Simulation summary

Formula; Symmetry; System; Functional; Remark; Result
CoSi; P213; free-standing 0.76 nm thick (111) film, 12 atomic layers, unlike faces with the top one Co-terminated and cut 0.71 Å above the next Si layer, with 3 F atoms/nm² adsorbed in an ordered layer on the top face, 300 K, current along [1-21]; RPBE on rescaled r²SCAN geometries; "not checked against measurements; functionals differ widely on its moments"; "G_ball/W (ΔE_F = -0.2 eV) 1.56 G₀/nm; G_ball/W (ΔE_F = -0.1 eV) 1.66 G₀/nm; G_ball/W (ΔE_F = +0.1 eV) 3.56 G₀/nm; G_ball/W (ΔE_F = +0.2 eV) 2.61 G₀/nm"
gas-phase reaction Nb(CH3O)5 + HCl → Nb(CH3O)4Cl + CH3OH; -; -; transition-state theory with Eckart tunneling on ωB97M-V//ωB97X-D3(BJ); "this method missed its lab check on rates; overstated, as the saddle lies below the reactants"; "log₁₀ of the rate coefficient in cm³ molecule⁻¹ s⁻¹ at 100 °C in the high-pressure limit -10.6; log₁₀ of the rate coefficient in cm³ molecule⁻¹ s⁻¹ at 200 °C in the high-pressure limit -11.3; log₁₀ of the rate coefficient in cm³ molecule⁻¹ s⁻¹ at 300 °C in the high-pressure limit -11.7; log₁₀ of the rate coefficient in cm³ molecule⁻¹ s⁻¹ at 400 °C in the high-pressure limit -12.0"
clean Si(111)-2×2 with adatoms; -; "reaction Si2Cl6(g) → Si2Cl5* + Cl* (dissociative adsorption; Si2Cl5 goes to the Si rest atom and Cl to the Si adatom) at an adatom and the nearest rest atom (bare Si and bare Si), 1.54 nm² cell"; transition-state theory on r²SCAN+rVV10; this method missed its lab check on barriers; "lg(r/s⁻¹) per free surface site, gas → TS, 1 Torr, 400 °C 1.5; lg(r/s⁻¹) per free surface site, gas → TS, 1 Torr, 600 °C 1.2; lg(r/s⁻¹) per free surface site, gas → TS, 1 Torr, 800 °C 1.1; lg(r/s⁻¹) per free surface site, gas → TS, 1 Torr, 1000 °C 1.0; base-10 logarithm of the rate constant (s⁻¹) at 400 °C, with the adsorbed state as the initial state 10.1; base-10 logarithm of the rate constant (s⁻¹) at 600 °C, with the adsorbed state as the initial state 10.5"
hydroxyl-covered monoclinic HfO2(-111) with OH densities of 2.3 nm⁻² (terminal) and 2.3 nm⁻² (bridging); -; C atom (bonded to 3 H and Zn) of intact adsorbed ZnMe2, adsorbed at an areal density of 0.76/nm²; PBEsol ΔSCF on r²SCAN+rVV10 geometries; its lab check passed, but had no case like this; binding energy E_b of the carbon 1s level with respect to the vacuum level of the surface without adsorbates (calibrated to one measured line) 288.52 eV
Br_Si defect 0.5 Å beneath the Si/Ti-terminated (131) surface of C54 TiSi2; -; bromine atom shifts off its nominal site on relaxing, crystal axes a < b < c; rev-vdW-DF2; metastable, as the impurity lies lower away from the site; "vertical position of Br above the clean surface's outermost atoms 1.25 angstrom; off-centre displacement of the bromine atom 2.01 angstrom; minimum Br–Ti interatomic distance 2.71 angstrom; minimum Br–Si interatomic distance 2.84 angstrom; partial charge on Br from Bader analysis -0.61 e; maximum displacement of the host atoms 1.17 angstrom"
α-Al2O3(0001) (hydroxylated, bridging OH: 15.3 nm⁻²); -; "band of the bend of OH bonded to two Al (the 2nd highest in wavenumber of 3 such; 3 modes per cell) at the reacting site after the step Ru(chd)(CO)3 → Ru(chd)(CO)2* + CO (chd = 1,3-cyclohexadiene), A_cell = 1.4 nm²"; GGA-PBEsol; "such values missed their lab check in r2SCAN+rVV10; the product may have lower forms; less sure, as it couples to atoms that were held"; intensity-weighted band center in the harmonic approximation 786 1/cm
monolayer PtSSe on monolayer HfS2, S-Pt-Se from the bottom, in the stacking halfway between AbC AbC and AbC BcA; -; atomic planes listed from the bottom, A/B/C for anions, layers strained to share one in-plane unit cell; HSE06-D3(BJ) on r²SCAN+rVV10 geometries; not checked against measurements; potential step (top vacuum minus bottom vacuum) 719.1 mV
BN; F-43m, #216; complex of substitutional carbon on the boron site and substitutional sulfur on the nitrogen site, charge +1, spin 1/2, about C3v symmetry, nucleus: B with 4 N at 1.54 to 1.56 Å, 2.28 Å from the atom with the most spin, mean of 3 alike; HSE; -; "e²qQ/h for ¹¹B 0.38 MHz; η_EFG 0.60; net spin within the atom's Voronoi cell 0.015 electrons; atomic s spin population ρ_s (PAW sphere) 0.002 electrons; PAW-sphere p spin population of the atom 0.001 electrons"
amorphous Ga-Zn oxide (Ga:Zn = 1:2); -; "O atom (bonded to 1 Ga and 2 Zn; 2.67 Å from the defect) at an O vacancy holding one H (charge -1; as H on metal; the missing O was bonded to 1 Ga and 2 Zn; nearest metals Zn at 1.4 Å, Ga at 1.6 Å, Zn at 2.3 Å, Zn at 3.2 Å and Zn at 3.3 Å)"; HSE06 on r²SCAN geometries; "such values missed their lab check; a learned potential made the glass; metals trap two of the electrons, and in HSE06 such forms are almost never as stable as charge +1"; ¹⁷O quadrupolar coupling constant C_Q 5.05 MHz
BeSe; F-43m; in tension along [100], other stresses relaxed; r²SCAN; past the first instability in r2SCAN; "ρv² of the slowest elastic wave at 30% elongation 1.7 GPa; ρv² of the slowest elastic wave at 32.5% elongation -13.9 GPa; ρv² of the slowest elastic wave at 35% elongation -12.0 GPa; ρv² of the slowest elastic wave at 37.5% elongation -18.9 GPa; ρv² of the slowest elastic wave at 42.5% elongation -32.3 GPa"
non-crystalline Ga-Zn oxide of metal composition Ga:Zn = 1:1; -; O atom (bonded to 2 Ga and 2 Zn at 1.92 to 2.14 Å) (the higher in coupling of 2 such), defect-free, melt-quenched sample 4; r²SCAN; "such values missed their lab check; a learned potential made the glass"; "¹⁷O quadrupolar coupling constant C_Q 3.17 MHz; quadrupolar asymmetry 0.58"
monoclinic O2Zr; P21/c, #14; substitutional cadmium on the zirconium site, charge -1, spin 1/2, about C1 symmetry, nucleus: Zr with 7 O at 2.06 to 2.29 Å, 2.15 Å from the atom with the most spin; HSE; this charge is never the stable one; "⁹¹Zr quadrupole coupling constant C_Q 27.2 MHz; η_EFG 0.48; net spin within the atom's Voronoi cell -0.009 electrons; atomic s spin population ρ_s (PAW sphere) -0.002 electrons; PAW-sphere p spin population of the atom -0.001 electrons; integrated d spin density inside the atomic PAW sphere -0.007 electrons"